First-principles data

| Crystal | Case | Method | Remark | ⁶⁹Ga quadrupolar coupling constant CQ [MHz] | net spin within the atom's Voronoi cell [electrons] |
|---|---|---|---|---|---|
| GaN | platinum interstitial, charge +3, spin 1/2, about C1 symmetry, nucleus: Ga with 4 N at 1.82 to 2.09 Å and 1 Pt at 2.40 Å, 2.4 Å from the atom with the most spin | DD-PBE0 on HSE06 geometries | this charge is never the stable one | -60.2 | -0.003 |